Computed values

Al2In4Sr3 [C2/m], (010) surface plane, 9.7 Å film | r2SCAN+D3(BJ)-ATM | electron work function: 3.67 eV
MgW4Ir5 [P4/mmm], (110) surface, 7.9 Å film | r²SCAN | electron work function: 4.86 eV